DFT results

Calculations on double perovskite Ba2ScNbO6 in Fm-3m with r2SCAN meta-GGA yield a volumetric mass density of 6.04 g/cc, an E_hull (compound itself excluded from the hull) of -88 meV/atom and an atomisation energy per atom of 6.58 eV per atom.